r²SCAN+rVV10 run on Tl3CrSe3 (space group P21/m) finished: nearest-neighbour Cr–Se distance = 2.52 Å, nearest-neighbour Tl–Se distance = 2.96 Å
r2SCAN run on CaLaYAg (space group P4mm) finished: nearest-neighbour Y–Ag distance = 3.09 Å, nearest-neighbour Ca–Ag distance = 3.24 Å, NN La–La separation = 3.68 Å
r2SCAN run on Mg3Rh3Ga2 (space group Immm) finished: nearest-neighbour Rh–Ga distance = 2.51 Å, nearest-neighbour Mg–Rh distance = 2.63 Å
r2SCAN run on Ti5Sn3S (space group P63/mcm) finished: nearest-neighbour Ti–S distance = 2.45 Å, nearest-neighbour Ti–Sn distance = 2.83 Å, NN Ti–Ti separation = 2.83 Å